Computed values

| compound | system | method | remark | smallest-magnitude principal value of the ¹⁷⁷Hf hyperfine tensor [MHz] | ¹⁷⁷Hf HFC principal value A_ii (second largest in magnitude) [MHz] | ¹⁷⁷Hf A-tensor eigenvalue of largest magnitude [MHz] |
|---|---|---|---|---|---|---|
| monoclinic HfO2 | O vacancy adjacent to Ti substituting for Hf, charge 0, spin 1, on the O site with 3 Hf at a mean 2.08 Å, about C1 symmetry, nucleus: Hf with 7 O at 2.06 to 2.26 Å, 3.33 Å from the atom with the most spin | HSE | hardly checked against measurements for such a metal; the isotropic part lacks core polarization | 6.80 | 7.20 | 7.58 |